Calculated properties

When Au2BrClI4 (Pm, No. 6) is calculated with PBEsol+D3, the hole conductivity effective mass (directional harmonic mean) is 0.765 m₀.
We ran r2SCAN meta-GGA on B3CsS5 (P1, No. 1) (+3% strain along [100], no Poisson relaxation) and found that its hole conductivity effective mass (directional harmonic mean) is 2.301 m₀, its E_strain is 3.912 meV per atom and its tension-positive uniaxial stress is 1.814 GPa.
When wurtzite OZn is calculated with DFT-LDA, the hole conductivity effective mass (directional harmonic mean) is 0.449 m₀. As measured, it has a hole mass of 0.59 m_e (overall value).
When Br2Cl4SeTl2 (I4/mmm, No. 139) (-3% equibiaxial strain in (001)) is calculated with DFT (PBEsol), the hole conductivity effective mass (directional harmonic mean) is 0.927 m₀, the E_strain is 5.898 meV per atom and the average in-plane normal stress (+ tensile, − compressive) is -1.216 GPa.
When Li8SnSiO8 (Amm2) is calculated with r2SCAN meta-GGA (remark: doubtful), the hole conductivity effective mass (directional harmonic mean) is 8.668 m₀.
When C10H12P2O4 (P-1, No. 2) (pressure: 0.5 GPa) is calculated with DFT-LDA, the hole conductivity effective mass (directional harmonic mean) is 1.943 m₀.
We ran r2SCAN+D4 on C8H9IN2O3 (P-1) and found that its hole conductivity effective mass (directional harmonic mean) is 4.082 m₀.
We ran AM05 on Cs3K2AgSb2 (R-3m) (remark: doubtful) and found that its hole conductivity effective mass (directional harmonic mean) is 1.213 m₀.
When Cd2CuScTe4 (Ama2, No. 40) is calculated with r2SCAN meta-GGA, the hole conductivity effective mass (directional harmonic mean) is 0.329 m₀ and the configurational energy (I-42m ordering taken as zero) is 8.527 meV per atom.
When C4H12F4O2Te2Ge2 (P-1, No. 2) (pressure: 4.5 GPa) is calculated with r2SCAN+rVV10, the hole conductivity effective mass (directional harmonic mean) is 2.444 m₀.
When AlGaMgSSe2Te (P1, No. 1) is calculated with DFT (PBEsol) (remark: doubtful), the hole conductivity effective mass (directional harmonic mean) is 0.459 m₀.
We ran DFT (PBEsol) on CuScSe2 (P3m1, No. 156) and found that its hole conductivity effective mass (directional harmonic mean) is 0.289 m₀, its VRH shear modulus G is 30.65 GPa, its E_VRH is 81.54 GPa, its C11 is 130.2 GPa and its C12 is 58.74 GPa.
When Al5As2P3 (C2, No. 5) is calculated with r2SCAN meta-GGA, the hole conductivity effective mass (directional harmonic mean) is 0.330 m₀.
When AsNO (I2_12_12_1, No. 24) is calculated with DFT-LDA, the hole conductivity effective mass (directional harmonic mean) is 1.925 m₀, the VRH shear modulus G is 26.01 GPa, the E_VRH is 65.11 GPa, the Poisson's ratio (Voigt–Reuss–Hill average) is 0.252 and the longitudinal acoustic velocity (polycrystalline average) is 4.390 km/s.
We ran SG4 on Ba3O7Ti2 (Imm2, No. 44) ((010) biaxial strain, ε∥ = -3%, ε⊥ = 0) (remark: doubtful) and found that its hole conductivity effective mass (directional harmonic mean) is 0.726 m₀.
When AgBa2O6Sb (I4/m, No. 87) (+2.4% [001] uniaxial strain) is calculated with r2SCAN meta-GGA (remark: doubtful: two programs disagree under PBEsol), the hole conductivity effective mass (directional harmonic mean) is 2.544 m₀.